Simulation summary

* tetragonal Cs4LiFeBr8 in P4/mmm, #123: PBEsol a 7.972 Å, unit-cell parameter c 9.383 Å, D_calc 3.436 g/cm3, average nearest-neighbor distance 2.777 Å, shortest Fe–neighbor distance in the first coordination shell 2.342 Å, longest Fe bond length in the first coordination shell 2.342 Å
* tetragonal AgCd in P4/mmm, #123: LDA a 3.055 Å, unit-cell parameter c 3.724 Å, D_calc 10.53 g/cm3, average nearest-neighbor distance 2.852 Å
* monoclinic ordered GeSe0.75Te0.25 in Pm, #6: rev-vdW-DF2 a 4.454 Å, lattice constant b 3.971 Å, unit-cell parameter c 11.18 Å, D_calc 5.504 g/cm3, average nearest-neighbor distance 2.606 Å, lattice parameter β (conventional cell) 90.30 °
* monoclinic Er2Fe14Ga3C2 in C2/m, #12: PBE a 9.719 Å, lattice constant b 8.498 Å, unit-cell parameter c 6.508 Å, lattice parameter β (conventional cell) 99.00 °
* zinc metasilicate ilmenite: PBE a 4.804 Å, unit-cell parameter c 14.00 Å, D_calc 5.039 g/cm3, average nearest-neighbor distance 1.833 Å, shortest Zn–neighbor distance in the first coordination shell 1.992 Å, longest Zn bond length in the first coordination shell 1.992 Å [experiment: a = 4.746, c = 13.757 Å (ilmenite), density = 5.253 g/cm³ (ilmenite, X-ray density, powder X-ray diffraction)]
* tetragonal ordered Hf0.5Zr0.5O2 in P-4m2, #115, -1.5% (001) biaxial strain: PBE a 3.551 Å, unit-cell parameter c 5.292 Å, D_calc 8.303 g/cm3, average nearest-neighbor distance 2.057 Å, shortest O–neighbor distance in the first coordination shell 2.051 Å, longest O bond length in the first coordination shell 2.062 Å
* AlBN2 in Cm: rVV10 a 22.04 Å, lattice constant b 2.695 Å, unit-cell parameter c 4.602 Å, D_calc 3.199 g/cm3, average nearest-neighbor distance 1.631 Å, lattice parameter β (conventional cell) 91.38 °
* tetragonal Pb4SnSe5 in I4/mmm, #139, +2% (001) biaxial strain: PBE a 4.464 Å, unit-cell parameter c 30.82 Å, D_calc 7.259 g/cm3, average nearest-neighbor distance 3.060 Å, shortest Pb–neighbor distance in the first coordination shell 3.060 Å, longest Pb bond length in the first coordination shell 3.157 Å
* orthorhombic ordered Ga0.75Al0.25P in Amm2, #38, pressurized to 4.5 GPa: PBEsol a 3.791 Å, lattice constant b 7.581 Å, unit-cell parameter c 10.71 Å, D_calc 3.883 g/cm3, average nearest-neighbor distance 2.320 Å, shortest P–neighbor distance in the first coordination shell 2.319 Å
* trigonal ordered Sn0.5Ge0.5Se2 in P-3m1, #164: rev-vdW-DF2 a 3.758 Å, unit-cell parameter c 11.99 Å, D_calc 5.745 g/cm3, average nearest-neighbor distance 2.674 Å
* hexagonal La2MoN2O2 in P-6m2, #187, pressurized to 20 GPa: PBEsol a 3.366 Å, unit-cell parameter c 9.557 Å, D_calc 7.680 g/cm3, average nearest-neighbor distance 2.139 Å, shortest La–neighbor distance in the first coordination shell 2.291 Å, longest La bond length in the first coordination shell 2.493 Å
* hexagonal VReSe4 in P-6m2, #187, pressurized to 1.5 GPa: rev-vdW-DF2 a 3.298 Å, unit-cell parameter c 12.15 Å, D_calc 8.020 g/cm3, average nearest-neighbor distance 2.499 Å, shortest V–neighbor distance in the first coordination shell 2.472 Å, longest V bond length in the first coordination shell 2.472 Å